Calculated properties

With r2SCAN, we obtain for complex of one oxygen vacancy and 2 fluorine atoms near the a-Al2O3/a-InGaZnO4 interface (z = 0.2 Å into amorphous InGaZnO4, with z = 0 at interface 1) (remark: one site in one model; a lower structure may be missing; not checked against measurements) a binding energy (positive if bound) relative to 2 separate atoms of interstitial F 6.3 Å into the amorphous InGaZnO4 (Fermi level at the VBM of amorphous InGaZnO4) of -0.02 eV and a binding energy (positive if bound) relative to 2 separate atoms of interstitial F 6.3 Å into the amorphous InGaZnO4 (Fermi level at mid-gap of amorphous InGaZnO4) of 1.42 eV.